tetragonal lanthanum oxide chloride (+4.5% biaxial strain in the (100) plane) was studied in WC (remark: doubtful), where its hole eff. mass (directional harmonic avg.) equals 1.504 m_0. Within r2SCAN, TaNb<sub>2</sub>N<sub>3</sub> (#71) is found to have an atomic volume of 10.7 Å³/atom.